DFT results

According to GGA-PBEsol, the band of the antisymmetric Si-Cl stretch of Cl bonded to Si (mixed with the skeletal bend at Si bonded to three Cl and O; the lower in wavenumber of 2 such; one mode per cell) at the reacting site after the step O-H* + SiCl4 → O-SiCl3* + HCl on a-SiO2 surface at a coverage of 4.1 OH/nm² (1.5 nm² cell) (remark: not checked against measurements; one small patch, and a learned potential made the glass; the product may have lower forms) has an IR intensity per cell from the dynamic dipole normal to the surface of 44 km/mol.
At the GGA-PBEsol level, the band of the rock of SiH3 bonded to Si (2 modes per cell) at the reacting site after the step Si2H6(g) → Si2H5* + H* (at the two atoms of one dimer (bare Si and bare Si)) on Si(001)-(2×1) surface terminated with hydrogen except at the reaction site (2.4 nm² cell) (remark: not checked against measurements; the product may have lower forms) shows an IR intensity per cell from the dynamic dipole normal to the surface of 9.4 km/mol.